Calculated properties

We ran DFT (r2SCAN) on amorphous FeNb alloy (atomic ratio Fe:Nb = 82:18) (remark: a learned potential made the glass) and found that its density is 7.93 g/cm³. When amorphous Al68Ti25Hf7 oxide is calculated with r2SCAN+rVV10 (remark: a learned potential made the glass), the density is 3.974 g/cm³, the Young's modulus is 156.910 GPa, the mean coordination of the cations is 5.031, the mean bond length is 1.875 Å and the formation energy is -3.278 eV/atom. When a-Si23.8P5.4Ca4.8O66 is calculated with r2SCAN+rVV10 (remark: a learned potential made the glass; the cells have voids), the density is 2.43 g/cm³. We ran r2SCAN+rVV10 on a-Ti23.7Hf5Zr4.7O66.7 (remark: a learned potential made the glass) and found that its density is 5.038 g/cm³, its Young's modulus is 138.301 GPa, its mean coordination of the cations is 5.930, its mean bond length is 2.007 Å and its formation energy is -3.418 eV/atom. When amorphous In14Ag9As5Se72 is calculated with r2SCAN+rVV10 (remark: a learned potential made the glass), the density is 5.26 g/cm³. We ran r2SCAN+rVV10 on a-SbTeSe (atomic ratio Sb:Te:Se = 31:34:35) (remark: a learned potential made the glass) and found that its density is 5.53 g/cm³. When a-AsSbTe (atomic ratio As:Sb:Te = 29:20:51) is calculated with r2SCAN+rVV10 (remark: a learned potential made the glass), the density is 5.59 g/cm³. When amorphous Al54Y31Si15 oxide is calculated with r2SCAN+rVV10 (remark: a learned potential made the glass), the density is 3.77 g/cm³. We ran r2SCAN+rVV10 on a-In13.6Mg9.9Sn7W6.3O63.2 (remark: a learned potential made the glass) and found that its density is 6.28 g/cm³. We ran r2SCAN+rVV10 on a-Si14Al10.9Sr7.8B6.2O61.2 (remark: a learned potential made the glass) and found that its density is 2.924 g/cm³, its Young's modulus is 68.080 GPa, its mean coordination of the cations is 4.515, its mean bond length is 1.945 Å and its formation energy is -3.085 eV/atom. We ran a learned potential on a-GaAsTeSe (atomic ratio Ga:As:Te:Se = 9:39:21.8:30.2) and found that its density is 4.793 g/cm³, its number density is 33.112 atoms/nm³ and its mean coordination is 2.652. We ran a learned potential on a-SiAsTe (atomic ratio Si:As:Te = 10:48:42) and found that its density is 4.911 g/cm³, its number density is 32.019 atoms/nm³ and its mean coordination is 2.738. We ran r2SCAN+rVV10 on amorphous Ti51Ta24Te25 oxide (remark: a learned potential made the glass) and found that its density is 5.51 g/cm³. When a-La21.8Si11.1Zr4.1O63 is calculated with r2SCAN+rVV10 (remark: a learned potential made the glass), the density is 5.25 g/cm³. We ran r2SCAN+rVV10 on amorphous Hf–Ta–Al–Zr–O (11.8 at.% Hf, 9.5 at.% Ta, 5.9 at.% Al, 5.6 at.% Zr and 67.3 at.% O) (remark: a learned potential made the glass) and found that its density is 7.533 g/cm³, its Young's modulus is 141.885 GPa, its mean coordination of the cations is 5.975, its mean bond length is 2.037 Å and its formation energy is -3.409 eV/atom. When amorphous Al51Y30Si19 oxide is calculated with a learned potential, the density is 3.559 g/cm³, the number density is 78.006 atoms/nm³ and the mean coordination of the cations is 4.950.